Simulation summary

| Compound | Symmetry | Case | Theory | Remark | Calculated band gap [eV] | experimental value |
|---|---|---|---|---|---|---|
| CuBaTe$_2$ | P2$_1$/c | - | r2SCAN+rVV10 | - | 0.00 | - |
| alpha'-Sr2SiO4 | Pnma | - | HSE06 | - | 6.24 | - |
| GeSe$_2$ | P4$_2$/nmc | - | HSE06 | - | 1.08 | GeSe2 (amorphous): optical gap 2.2 eV (optical absorption) |
| NbTa$_{31}$Li$_{32}$O$_{64}$ | P$\bar{6}$m2 | - | HSE06 | - | 2.67 | - |
| La5Ge3 | P63/mcm | - | r²SCAN | - | 0.00 | band gap 0 eV (metallic, no gap) |
| V$_3$Sr$_5$O$_{13}$ | P6$_3$/m | - | HSE06 | - | 3.46 | - |
| AgSbTe | C2/m | - | HSE06 with spin-orbit coupling | - | 0.00 | - |
| GaMgAgSe$_3$ | C222$_1$ | start: r²SCAN | GW (G0W0 from r2SCAN) | - | 2.34 | - |
| spinel ZnFe2O4 | Fd-3m | - | HSE06 | - | 3.27 | optical gap 1.9 eV |
| Ti$_4$N$_5$ | I4/m | - | PBEsol | - | 0.00 | - |
| OsTh$_4$Se$_3$ | P2/c | - | HSE06 | - | 0.00 | - |
| RhZrSb | F$\bar{4}$3m | - | DD-RSH-CAM with spin-orbit coupling | - | 1.34 | - |
| rock-salt SrPo | - | - | evGW0 | - | 3.12 | - |
| MoMgCa$_2$O$_6$ | P2$_1$/c | - | HSE06 | - | 3.94 | - |
| TlRuSc$_2$ | P4/mmm | - | r²SCAN | - | 0.00 | - |
| Pb16Tm7LuSb8O48 | C2 | - | r2SCANh | 4f levels left out | 3.99 | - |
| alpha-HC(NH$_2$)$_2$SnI$_3$ | Amm2 | - | r2SCAN+rVV10 | - | 0.57 | - |
| Sc$_{12}$Cu$_{12}$Sr$_{11}$BaSe$_{36}$ | Imm2 | - | HSE06 | - | 1.53 | - |
| CaGeO$_3$ | P$\bar{1}$ | - | HSE06 | - | 5.21 | - |
| Sn$_8$Cd$_4$Be$_3$NiP$_{16}$ | I$\bar{4}$ | - | r²SCAN | - | 0.27 | - |
| Sr$_2$VO$_9$P$_2$ | Cc | - | HSE06 | - | 3.00 | - |
| ordered GeSe$_{0.25}$S$_{0.75}$ | P$\bar{1}$ | - | HSE06 | - | 1.63 | - |
| Mn2Rh3Al | Cmmm | - | r²SCAN | - | 0.00 | - |
| Tl$_2$Ba$_5$I$_2$ | Cmce | - | HSE06 | - | 0.17 | - |